{"compound": "triclinic ZrF2 (zirconium difluoride)", "space_group": "P-1", "method": "r2SCAN", "B0 [GPa]": 70}
{"compound": "monoclinic Cu2MnTi2O8", "space_group": "C2/m", "method": "r2SCAN+U", "B0 [GPa]": 149}
{"compound": "monoclinic NaSbO2 (sodium antimonite)", "space_group": "C2/c", "method": "r2SCAN", "B0 [GPa]": 37}
{"compound": "orthorhombic TaW3", "space_group": "Immm", "method": "r2SCAN", "B0 [GPa]": 290}
{"compound": "monoclinic TbBiV2W2O12", "space_group": "P2_1", "method": "r2SCAN+U", "B0 [GPa]": 161}
{"compound": "tetragonal Ag2AuSn5P6", "space_group": "I-42m", "method": "r2SCAN", "B0 [GPa]": 62}
{"compound": "trigonal Be4GeTe5", "space_group": "P3m1", "method": "r2SCAN+rVV10", "B0 [GPa]": 56}
{"compound": "rhombohedral Co3Sn3Ge3IrTe6", "space_group": "R-3", "method": "r2SCAN", "B0 [GPa]": 85}
{"compound": "Ca5Mg4V6O24", "space_group": "I4122", "method": "r2SCAN+U", "B0 [GPa]": 102}
{"compound": "trigonal CuPS", "space_group": "P3_1", "method": "r2SCAN+rVV10", "B0 [GPa]": 95}
{"compound": "LiY2NCl2", "space_group": "P-3m1", "method": "r2SCAN+D4", "B0 [GPa]": 69}
{"compound": "monoclinic TiPdAu3", "space_group": "Cm", "method": "LDA", "B0 [GPa]": 207}
{"compound": "orthorhombic Lu4Sb3Se", "space_group": "Cmmm", "method": "r2SCAN", "B0 [GPa]": 71}
{"compound": "Na2Sn2O3", "space_group": "I213", "method": "r2SCAN", "B0 [GPa]": 33}
{"compound": "cubic Mg2MoO4", "space_group": "Fd-3m", "method": "r2SCAN", "B0 [GPa]": 163}
{"compound": "hexagonal Pd6Te5Se", "space_group": "P-62m", "method": "r2SCAN", "B0 [GPa]": 107}
{"compound": "alphaII-vanadyl phosphate", "method": "r2SCAN+rVV10", "B0 [GPa]": 56}
{"compound": "rhombohedral NaAg2Be4Al3O10", "space_group": "R-3m", "method": "r2SCAN", "B0 [GPa]": 185}
{"compound": "hexagonal Ta3Te4", "space_group": "P6_3/m", "method": "r2SCAN+rVV10", "B0 [GPa]": 70}
{"compound": "trigonal Cs2TiSnW2O8(AsO4)2", "space_group": "P3", "method": "r2SCAN", "B0 [GPa]": 18}
{"compound": "triclinic Ba5La19Bi3S29", "space_group": "P1", "method": "r2SCAN", "B0 [GPa]": 61}
{"compound": "tetragonal CsSr2LaNi8P8", "space_group": "P4mm", "method": "r2SCAN", "B0 [GPa]": 75}
{"compound": "rhombohedral MoO3 (molybdenum trioxide)", "space_group": "R3c", "method": "r2SCAN", "B0 [GPa]": 34}
{"compound": "rhombohedral LiMn3Ge2Te6", "space_group": "R-3m", "method": "r2SCAN", "B0 [GPa]": 45}
{"compound": "triclinic Al2TiO5 (aluminum titanate)", "space_group": "P-1", "method": "r2SCAN", "B0 [GPa]": 228}
{"compound": "delafossite AgRhO2", "method": "PBEsol", "B0 [GPa]": 166}
{"compound": "cubic InAl3As4", "space_group": "P-43m", "method": "r2SCAN+rVV10", "B0 [GPa]": 73}
{"compound": "orthorhombic Pt3Sn2Bi", "space_group": "Cmcm", "method": "r2SCAN", "B0 [GPa]": 133}
{"compound": "orthorhombic ThTe2S", "space_group": "Cmcm", "method": "r2SCAN+rVV10", "B0 [GPa]": 46}
{"compound": "cubic Hf3ZrC4", "space_group": "Pm-3m", "method": "r2SCAN", "B0 [GPa]": 242}
{"compound": "hexagonal Ni3InGaGe", "space_group": "P-6m2", "method": "r2SCAN", "B0 [GPa]": 142}
{"compound": "monoclinic CaFeF5", "space_group": "C2/c", "method": "r2SCAN+U", "B0 [GPa]": 79}